{"compound": "a 6-atom Cu cluster on bare InP(110)", "method": "r²SCAN+rVV10", "remark": "this method missed its lab check; reactions weren't searched for, so a lower one may exist", "energy of the surface-bond-breaking configuration relative to the lowest-energy intact configuration [eV]": -1.02}
{"compound": "amorphous Si3N4 with surface densities of 4.3 NH2 and 4.3 NH per nm²", "system": "reaction [C6H4N3]* + MoCl5 → Cl* + [C6H4N3]MoCl4 at a full inhibitor layer of benzotriazole (bound by benzotriazole + NH2* → C6H4N3* + NH3; 3.4 per nm²), cell footprint 1.16 nm², gas pressure set to 10 Pa", "method": "transition-state theory on optB88-vdW//r²SCAN+rVV10", "remark": "not checked against measurements; from a constrained structure, not a true saddle; its edge-sharing tetrahedra may be unusually reactive; one patch of a glass that a learned potential made; the slab has a lower form; with estimated vibrations", "kB T² d ln k/dT for the reaction from the adsorbed state at 400 °C [eV]": 1.19, "log10 of the rate constant from the adsorbed state in s⁻¹ at 400 °C": 1.8, "log10 of the rate constant of the reverse reaction in s⁻¹ at 400 °C": 7.4, "log10 of the reactive sticking probability at 400 °C": -8.9}
{"compound": "O vacancy in an m-HfO2(010) stack contacted on both sides by TiN(001) electrodes", "system": "site in the monoclinic-phase HfO2 film with 3 Hf bonds, 4.3 Å from the electrode's outermost plane at interface 1, 9.4×10¹³ cm⁻²", "method": "HSE06 hybrid DFT", "remark": "one site in one model", "ΔN_Bader of the electrode due to the defect (positive for electrons gained)": -0.03, "minimum Hf–Hf separation across the vacancy [Å]": 3.46}
{"compound": "single Mg-for-Si substitution in the terminating Si plane of PtSi(011)", "system": "indexed with b < a < c", "method": "RPBE on rescaled rev-vdW-DF2 geometries", "remark": "the same calculation in rev-vdW-DF2 missed its lab check on pure metals", "ΔE_sub (Mg from Mg(s), Si to Si(s)) [eV]": -0.67, "segregation energy E_seg with respect to the same type of site at a depth of 5.1 Å (negative if this site is favoured) [eV]": -0.25}
{"compound": "Ru(0001) (clean surface)", "system": "reaction [C6H13S]* + Ru(EtCp)2 → EtCp* + [C6H13S]Ru(EtCp) (Ru(EtCp)2 = bis(ethylcyclopentadienyl)ruthenium) at a full inhibitor layer of hexanethiol (bound by HexSH → C6H13S* + ½ H2; 5.7 per nm²), less one molecule per cell,, cell footprint 1.57 nm², gas pressure set to 10 Pa", "method": "transition-state theory on optB88-vdW//r²SCAN+rVV10", "remark": "not checked against measurements; an inhibitor lifts off the surface, over an unknown barrier; from a constrained structure, not a true saddle; includes a rearrangement of the surface; the final products' energy is unknown; the top may be a constrained point on the way into the layer; with estimated vibrations", "log10 of the net turnover frequency in s⁻¹ at 150 °C, neglecting competing reactions": -33.2, "log10 of the net turnover frequency in s⁻¹ at 250 °C, neglecting competing reactions": -27.2, "log10 of the net turnover frequency in s⁻¹ at 350 °C, neglecting competing reactions": -23.0}
{"compound": "wurtzite GaN", "space_group": "P6_3mc", "system": "interstitial oxygen atom, charge -1, spin 1/2, about Cs symmetry, nucleus: Ga with 5 N at 1.97 to 2.27 Å, 2.27 Å from the atom with the most spin", "method": "PBEsol on HSE06 geometries", "remark": "this charge is never the stable one", "⁶⁹Ga quadrupole coupling constant [MHz]": 9.59, "Voronoi atomic spin population ρ [electrons]": 0.011}
{"compound": "molybdenum interstitial in amorphous La2O3", "system": "charge q = +1, EF − E_VBM = Eg/2, mean of the per-cell minimum-energy sites", "method": "PBEsol on r²SCAN geometries", "remark": "not checked against measurements; a learned potential made the glass; charge or spin leaves the guest in some cells; the glass settled further in some cells; this method may prefer other sites", "E_sol vs. bulk Mo [eV]": 2.88, "solution energy referenced to the isolated Mo atom [eV]": -4.23}
{"compound": "gaseous FeS2⁻", "system": "sextet, anion of: iron disulfide", "method": "ωB97X-D3(BJ)", "zero-point energy [eV]": 0.066}
{"compound": "surface-bound SiBr3N(CH3)2 on silicon-terminated tetragonal WSi2(112)", "method": "detailed balance with unit sticking on r²SCAN+rVV10//rev-vdW-DF2", "remark": "the same calculation in rev-vdW-DF2 missed its lab check on binding energies", "desorption rate constant at 200 °C, log10(k/s⁻¹)": 7.7, "desorption rate constant at 300 °C, log10(k/s⁻¹)": 9.6, "desorption rate constant at 400 °C, log10(k/s⁻¹)": 10.9}
{"compound": "Re3As7", "space_group": "Im-3m", "system": "structure optimized with r2SCAN", "method": "HSE06 + Boltzmann transport with a constant mean free path", "remark": "the same calculation in r2SCAN missed its lab check; the mean Hall coefficient's sign depends on the scattering that is assumed", "ordinary RH (295 K, B → 0) [×10⁻¹⁰ m³/C]": 68.0}
{"compound": "gaseous SnH2F2", "system": "name: difluorodihydridotin", "method": "ωB97M-V//ωB97X-D3(BJ)", "remark": "not checked against measurements", "vertical ionization potential [eV]": 12.57, "ionization energy (adiabatic) [eV]": 11.75, "adiabatic electron affinity (EA_a) [eV]": 0.89, "vertical electron detachment energy of the anion [eV]": 2.78}
{"compound": "Cu in place of one Al atom 5.8 Å below the Al-terminated RuAl(100) surface", "method": "BEEF-vdW on rescaled rev-vdW-DF2 geometries", "remark": "the same calculation in rev-vdW-DF2 missed its lab check on pure metals", "ΔE_sub (Cu from Cu(s), Al to Al(s)) [eV]": 2.36}
{"compound": "Ge(100)(2×1) with two Cl atoms per dimer (one on each Ge)", "system": "etch step (*Ge)2(*GeCl)GeCl + H2O(g) + H2O(g) → (*Ge)2(*GeCl)Ge(OH) + HCl(g) + H2O(g) (H2O replacing Cl, with a second H2O as the proton's relay), 1.28 nm² supercell", "method": "HSE06-D3(BJ)//r²SCAN+rVV10 with a CCSD(T) cluster correction", "remark": "not checked against measurements", "total binding energy of the two coadsorbed reactants relative to the free molecules and surface (negative if bound) [eV]": -0.90, "net energy change from isolated reactants to isolated products [eV]": 0.55, "adsorbed product complex energy with respect to the isolated reactants [eV]": -0.07, "combined desorption energy of the two volatile products [eV]": 0.62}
{"compound": "gaseous AlCl2(SMe2)", "system": "name: dichloro(dimethyl sulfide)aluminium", "method": "ωB97M-V//ωB97X-D3(BJ)", "remark": "not checked against measurements", "ionization energy (adiabatic) [eV]": 5.89}
{"compound": "P42/nmc-phase Hf0.5Zr0.5O2 whose cation sites are 6.25% Sc and whose O sites are 1.56% vacant, the vacancies compensating the dopant", "system": "epitaxially strained to the (111) plane of the polar phase at +3% biaxial strain, in its own lowest-energy orientation, single Hf15Zr15Sc2O63 SQS", "method": "r²SCAN+rVV10", "remark": "the tetragonal cell is distorted, and is tetragonal only on average", "cell volume normalized per cation site [Å³]": 34.08, "average in-plane normal stress, (σ1 + σ2)/2, tension positive [GPa]": 4.3}
{"compound": "Ag–N2 bond cleavage in gas-phase Ag(N2)", "method": "r²SCAN-D4//ωB97X-D3(BJ)", "remark": "not checked against measurements", "D_0 [eV]": 0.02}